1. HfO2 [Pca21], Zr on Hf's site next to interstitial O, charge -1, spin 1/2, about C1 symmetry, nucleus: O with 1 O at 2.00 Å and 4 Hf at 2.07 to 2.88 Å, part of the defect and with the most spin: r²SCAN on HSE06 geometries (remark: this charge is never the stable one; the electron may be partly the host's own) oxygen-17 quadrupole coupling constant (QCC) -7.71 MHz, Voronoi spin population of the atom 0.522 electrons
2. clean Ge(001)-2×1, reaction H2O(g) → OH* + H* (dissociative adsorption; OH goes to the Sn atom and H to the Ge atom) at neighbouring atoms of two dimers in one row (bare Ge and bare Sn), 2.56 nm² cell: r²SCAN+rVV10 d(O–Sn) at the TS (bond formed) 2.14 Å, d(H–Ge) at the TS (bond formed) 1.71 Å, R(O-H) in the transition-state geometry, bond broken 1.47 Å, lower limit of the transition-state imaginary frequency 1027 cm⁻¹
3. pristine bixbyite In<sub>2</sub>O<sub>3</sub>(111) surface, ligand transfer O* + PCl3 → O-PCl2* + Cl*, which hands Cl to a top In atom (originally bonded to 5 O), 1.78 nm² slab cell: r²SCAN+rVV10 Cl-In separation at the saddle point (bond formed in the reaction) 2.75 Å, P-O separation at the saddle point (bond formed in the reaction) 2.04 Å, interatomic P-Cl distance in the activated complex (bond cleaved by the reaction) 2.43 Å, lower limit of the imaginary vibrational frequency at the transition state 218 cm⁻¹
4. Si dangling bond back-bonded to three O atoms near the SiO<sub>2</sub>/Si(110) interface, 4.3 Å into the amorphous SiO2 from interface 2, total charge 0, reaction: Si-H + HCl → Si-Cl + H2: r²SCAN+rVV10 + transition-state theory with a kT/h prefactor (remark: one path at one site in one model; not checked against measurements) log10 of the reverse-reaction rate per second with zero-point vibrational energy correction, 125 °C -19.0, log10 of the reverse-reaction rate per second with zero-point vibrational energy correction, 400 °C -5.7
5. LiTaO<sub>3</sub> (space group R3c), 180° domain boundary on (11-20), 180° Y wall under -3% basal-plane biaxial strain: HSE06 on r²SCAN+rVV10 geometries (remark: not checked against measurements) E<sub>a</sub> for one-step motion of the whole domain wall, per unit area 40.2 mJ/m²
6. reaction Ti(N(CH3)2)3(Cp)* → Ti(N(CH3)2)3* + (Cp)* on Si-terminated C49-TiSi2(021) (axes a < c < b): optB88-vdW//rev-vdW-DF2 (remark: this method puts whole depositions too far uphill) surface reaction energy ΔE, each adsorbate in its own cell -0.50 eV
7. rutile GeO<sub>2</sub>, Ni replacing Ge: r²SCAN with HSE06 band edges (remark: this method missed its lab check on levels) 0–0 transition energy for hole capture starting from charge state -1 1.90 eV, d<sub>FC</sub> (hole capture, initial charge state -1) 0.72 eV, ⟨ħω⟩ (h⁺ capture, initial q = -1) 82 meV, HR factor S, lower limit (h⁺ capture, charge state -1) 8.7, classical barrier for nonradiative hole capture in charge state -1 0.48 eV, 300 K emission peak width (FWHM) for capture of a VBM hole by the -1 charge state 0.60 eV
8. bare Cu(111) surface, N atom (in C2H6N; bonded to 2 C, and to 2 Cu of the surface; one of 2 alike) of the adsorbed product of the step Ti(NMe2)3* → Ti(NMe2)2* + NMe2* (earlier: Ti(NMe2)4 dissociates at its bond to NMe2), surface concentration Γ = 1.14 nm⁻²: PBEsol ΔSCF on r²SCAN+rVV10 geometries (remark: not checked against measurements; the product may have lower forms) N 1s binding energy shift with respect to N bound to 2 C and one Ti in gas-phase TDMAT (work function of the adsorbate-free surface added) -0.11 eV
9. gaseous NbF5(PMe3)⁻, doublet, anion of: pentafluoro(trimethylphosphine)niobium: ωB97X-D3(BJ) largest ∠F–Nb–P 175 deg
10. 5-atom Ag cluster on the bare RuAl(110) surface, most stable isomer not lying flat on the surface: DFT-PBEsol shortest intracluster Ag–Ag distance 2.73 Å, nearest-neighbor distance to a surface Al atom 2.65 Å, q<sub>B</sub>(cluster) -0.69 e, m<sub>s</sub> of the cluster (Hirshfeld, net) 0.0 μ_B, binding energy of the cluster to the surface, relative to the free cluster in the same frozen geometry (positive if bound) 8.29 eV
11. Ni(CH2CHCH2)Cp adsorbed on Al-terminated Ni2Al3(10-11): rev-vdW-DF2 closest C(ads)–Al(surf) contact 2.05 Å, r<sub>max</sub>(Ni–C), adsorbate-internal bonds 2.17 Å, maximum C-C bond length within the adsorbate 1.49 Å, Ni–H bond length in the adsorbate 1.76 Å, C–H bond length in the adsorbate 1.16 Å
12. diamond-cubic Ge [Fd-3m], Au substitutional, at the measured lattice, charge 0, spin 1/2, about Cs symmetry, nucleus: Au with 4 Ge at 2.42 to 2.48 Å, part of the defect, 2.48 Å from the atom with the most spin: r²SCAN on HSE06 geometries (remark: transition-metal guests' couplings missed their lab check; sensitive to the k-mesh; rough, as it's sensitive to the k-mesh; the orbital term is left out, and may be large) ¹⁹⁷Au Fermi contact term a<sub>iso</sub> -29.0 MHz, b(¹⁹⁷Au) (A<sub>∥</sub> = A<sub>iso</sub> + 2b) 12.3 MHz
13. Al<sub>3</sub>Zr [I4/mmm], freestanding NW (wire axis ∥ [110], D = 0.96 nm), D0₂₃ structure, 24 atoms per repeat unit, composition Al<sub>18</sub>Zr<sub>6</sub>: RPBE on rescaled r²SCAN geometries (remark: functionals differ widely on its moments) largest local magnetic moment on any atom 0.00 μ_B
14. H<sub>2</sub>O* + O* → 2 OH* on Mo(110) with 8.0 O/nm² precoverage, slab cell with a surface area of 1.12 nm²: rev-vdW-DF2 (remark: not checked against measurements) surface reaction energy ΔE, each adsorbate in its own cell -0.23 eV
15. NO adsorbed on Ru(0001) precovered with 4.9 C2H5 per nm², 1.02 nm² cell: optB88-vdW//rev-vdW-DF2 (remark: the same calculation in rev-vdW-DF2 missed its lab check on clean surfaces; the layer has a lower arrangement that the search missed; the search may have missed a lower arrangement of the layer) adsorbate binding energy (negative = attractive) -2.96 eV, shift in adsorption energy vs. the clean surface (positive if weaker) -0.17 eV
16. HfN [Fm-3m], Ar trapped at a vacancy of N, Ar next to 6 Hf and 12 N, including the vacancy's formation, Ar taken from Ar gas, removed N referred to the pure element: PBEsol on rescaled r²SCAN geometries (remark: not checked against measurements) solution energy E<sub>sol</sub> excluding zero-point energy 12.59 eV, E<sub>sol</sub> incl. r2SCAN ZPE 12.63 eV
17. V_O–H complex near the a-Al<sub>2</sub>O<sub>3</sub>/β-Ga<sub>2</sub>O<sub>3</sub>(-201) interface, β-Ga<sub>2</sub>O<sub>3</sub>, 6.0 Å from interface 1: DFT-r2SCAN (remark: one site in one model; the passivant doesn't stay bonded at the defect; its depth differs with its charge; not checked against measurements) binding energy (positive if bound) relative to interstitial H 4.3 Å into the β-Ga2O3 (Fermi level at the VBM of β-Ga2O3) -0.34 eV, binding energy (positive if bound) relative to interstitial H 4.3 Å into the β-Ga2O3 (Fermi level at mid-gap of β-Ga2O3) -0.34 eV
18. reaction Al(Me-amd)I2* → Al(Me-amd)I* + I* on Al/Cu-terminated η2-CuAl(001) (axes b < c < a), Me-amd: N,N'-dimethylacetamidinate: harmonic transition-state theory on RPBE//rev-vdW-DF2 log10 of the forward rate coefficient in s⁻¹ at 200 °C 11.5, log10 of the forward rate coefficient in s⁻¹ at 300 °C 11.6, log10 of the forward rate coefficient in s⁻¹ at 400 °C 11.7, log10 of the reverse rate coefficient in s⁻¹ per surface site at 300 °C, for unit coverages of the reacting species 7.6, log10 of the probability of reaction per surface impingement from the gas at 300 °C -4.6
19. amorphous In-Ga-Zn oxide (In:Ga:Zn = 4:1:1), O atom (neighbours Ga at 1.89 Å (which has 4 O), Ga at 1.89 Å (4 O), In at 2.27 Å (5 O), In at 2.28 Å (6 O); 2.49 Å from the defect) at an O vacancy (charge +2; the missing O was bonded to 3 In and 1 Ga; nearest metals Ga at 2.3 Å, In at 2.6 Å, In at 2.6 Å, In at 2.6 Å and Zn at 2.7 Å): HSE06 on r²SCAN geometries (remark: such values missed their lab check; a learned potential made the glass) ¹⁷O QCC (C_Q) 2.10 MHz, η<sub>Q</sub> 0.78
20. zinc-blende ZnS, N hopping between interstitial positions, path: the lowest for long-range travel, charge -1: DFT-HSE06 (remark: not checked against measurements) migration energy barrier 1.67 eV
21. gallium zinc oxide (amorphous, 1 Ga per 1 Zn), O atom (bonded to 3 Ga and 1 Zn; 3.30 Å from the defect) at interstitial H (charge -1; as a hydroxyl; nearest metals Ga at 2.4 Å, Zn at 2.5 Å, Zn at 2.5 Å, Ga at 2.8 Å and Ga at 3.0 Å): DFT-r2SCAN (remark: not checked against measurements; a learned potential made the glass; metals trap two of the electrons; without the cell's charged background, about 0.2 eV higher per unit of positive charge; with the core hole its sign may differ) O 1s XPS binding energy shift (initial-state approximation) referenced to the mean of all O sites in the defect-free film 0.09 eV, O 1s binding energy shift without final-state effects, relative to the same atom in the absence of the defect -0.24 eV
22. Cd_In-substituted γ-InSe (R3m) at an Cd fraction of 2% on the In site, 3.4×10²⁰ cm⁻³, layered bulk, q = 0 dopants in a periodic supercell, site adjacent to 3 Se and 1 In on the +z side of its layer, cell fixed at the host r2SCAN+rVV10 lattice, dopant site 3m, spin-orbit coupling not included: r²SCAN on r²SCAN+rVV10 geometries (remark: the same calculation in HSE06 missed its lab check; another form is close in energy, and other methods may prefer it) optical bandgap increase with E<sub>F</sub> lowered rigidly in the undoped host bands to give the same hole count 0.469 eV, plasma effective mass of holes (undoped host, rigid bands, same carrier density) 0.488 m_e, rigid-band unscreened plasma energy of the pristine host at equal hole density 0.980 eV
23. AlN [P6<sub>3</sub>mc], C interstitial at the c-type screw TD, b = [0001], line direction [0001], lowest-energy core found, one defect every 10.0 Å along the line: HSE06 on r²SCAN geometries (remark: the same calculation in r2SCAN missed its lab check in Si; the core shifts or is rebuilt, so it depends on the defects' spacing) E<sub>b</sub> to the dislocation (E<sub>b</sub> > 0 attractive), E<sub>F</sub> − E<sub>VBM</sub> = 1.8 eV 6.20 eV, E<sub>b</sub> to the dislocation (E<sub>b</sub> > 0 attractive), E<sub>F</sub> − E<sub>VBM</sub> = 3.94 eV 6.44 eV
24. polar orthorhombic (Pca21) ZrO2 with Ca on 6.25% of the cation sites and compensating vacancies on 3.12% of the O sites, (001) film at +2% biaxial strain, one quasi-random Zr30Ca2O62 cell, lowest unconstrained path found for polarization reversal in 32 formula units: r²SCAN+rVV10 (remark: the polar phase is strongly distorted) V<sub>TS</sub> per cation 35.06 Å3, computed electronic band gap (at the transition state) 4.02 eV
25. CHCHCH on Al-terminated NiAl(100): optB88-vdW//rev-vdW-DF2 (remark: the same calculation in rev-vdW-DF2 missed its lab check) formation energy relative to CH<sub>4</sub>(g) and H<sub>2</sub>(g) 1.60 eV
26. [WO<sub>2</sub>(C<sub>6</sub>H<sub>5</sub>O)(OH)<sub>2</sub>]− in water, trigonal bipyramidal, singlet, ligand bound by 1 phenolic O; ligand, in any protonation state: phenolate: ωB97M-V/SMD//B3LYP-D4 with no outer waters energy of the highest occupied molecular orbital -8.458 eV, LUMO energy (may be a diffuse state) 0.635 eV, ΔE<sub>solv</sub> (continuum model) -262.4 kJ/mol, electric dipole moment μ (centre-of-mass origin) 8.78 D
27. α-Al<sub>2</sub>O<sub>3</sub> [R-3c], Si–La complex (Si<sub>Al</sub>–La<sub>Al</sub>), lowest-energy configuration for each charge state: DFT-r2SCAN (remark: its two charges lie on unlike sites or axes; not checked against measurements) (+1/−1) CTL above the VBM 6.14 eV, linear pressure coefficient of ε(+1/-1) − E<sub>VBM</sub> 41 meV/GPa, rate of change with pressure of E<sub>C</sub> − E<sub>T</sub> for the (+1/-1) level 8 meV/GPa
28. amorphous 1:3:2 indium-gallium-zinc oxide, O atom (bonded to 2 Ga and 1 Zn; 3.08 Å from the defect) at an O vacancy holding two H (charge +2; as one H on metal and a hydroxyl; the missing O was bonded to 2 Ga and 2 Zn; nearest metals Zn at 1.5 Å, Ga at 1.9 Å, Zn at 2.2 Å, Ga at 2.3 Å and Ga at 3.3 Å): DFT-r2SCAN (remark: such values missed their lab check; a learned potential made the glass) ¹⁷O QCC (C_Q) 5.03 MHz, η<sub>Q</sub> 0.32
29. indium zinc oxide (amorphous, 5 In per 1 Zn), O atom (bonded to 3 In; 3.28 Å from the defect) at an O vacancy (charge 0; the missing O was bonded to 4 In; nearest metals In at 1.9 Å, In at 1.9 Å, In at 2.3 Å, In at 2.4 Å and In at 3.8 Å): LAK on r²SCAN geometries (remark: such values missed their lab check; a learned potential made the glass; it may ionize in a larger cell) ¹⁷O QCC (C_Q) 3.70 MHz
30. hydroxylated monoclinic ZrO<sub>2</sub>(001) with 7.5 bridging OH per nm², etch step HBr(g) → Br (on 1 Zr) + H (on 1 O) (HBr splitting its H-Br bond, starting over Zr and O), A<sub>cell</sub> = 1.07 nm²: r²SCAN+rVV10 (remark: not checked against measurements) product energy relative to the separated reactants -1.61 eV
31. Si<sub>2</sub>N<sub>2</sub>O [Cmc2<sub>1</sub>], Cu hopping between interstitial positions, path: the lowest for long-range travel along one line, charge 0: DFT-HSE06 (remark: the supercell may bias an open shell's anisotropy; not checked against measurements) strain derivative of the migration barrier for biaxial strain in the (001) plane (tensile positive) -49 meV/%, strain sensitivity of the diffusion (migration) barrier, ∂E<sub>m</sub>/∂ε, uniaxial stress along [100], tension positive -7 meV/%
32. Cl-adsorbed Co(0001) (θ = 1.6 Cl/nm², initially adsorbate-free surface), reaction 1/2 Cl2(g) → Cl(surface), 0.63 nm² slab cell: RPBE//r²SCAN+rVV10 (remark: r2SCAN+rVV10 missed its lab check) integral reaction energy at this coverage, averaged from zero coverage -1.90 eV